Computed values

Compound  System  Theory  Remark  Reaction energy from total electronic energies [eV]  Gibbs reaction energy at 200 °C, all gases at 1 bar each [eV]  Gibbs reaction energy at 300 °C, all gases at 1 bar each [eV]  Gibbs reaction energy at 400 °C, all gases at 1 bar each [eV]
the reaction MoO2I2(g) + 2 H2(g) → Mo(s) + I2(g) + 2 H2O(g)  -  r²SCAN+rVV10//rev-vdW-DF2  this method missed its lab check, putting depositions too far uphill  0.51  0.79  0.77  0.77
reaction Ru(dmbd)(CO)3(g) + 6 (CH3)2NNH2(g) → Ru(s) + 6 CH3NCH2(g) + 6 HCN(g) + 3 CO(g) + 11 H2(g)  dmbd: 2,3-dimethylbutadiene  optB88-vdW//rev-vdW-DF2  this method missed its lab check, putting depositions too far uphill  13.64  -2.67  -5.39  -8.13